We ran harmonic transition-state theory on optB88-vdW//rev-vdW-DF2 on the elementary step SiI3N(C(CH3)(NCH3))(CH3)* → SiI3* + Me-amd* on Ni/Si-terminated NiSi(010), axis setting b < a < c (Me-amd: N,N'-dimethylacetamidinate) (remark: the same calculation in rev-vdW-DF2 missed its lab check on barriers; an adsorbate has partly split; the path may rise further; only an estimate, as no saddle converged; further bonds break past the saddle) and found that its log10 of the backward rate constant in s⁻¹ (300 °C, per site at unit coverages) is -6.9.
We ran harmonic transition-state theory on RPBE//rev-vdW-DF2 on H2O2(ads) → OOH(ads) + H(ads) on acetylacetonate-covered Rh(111) (1.9 ligands/nm²) (1.57 nm² cell, acac: acetylacetonate) (remark: any barrier to entering the layer is left out; only an estimate, as no saddle converged; may be too fast, as any rise to the separated fragments isn't counted; a reactant or product has no intact minimum; further bonds break past the saddle) and found that its log10 of the reaction probability per collision from the gas (300 °C, if the layer doesn't block it) is -8.2.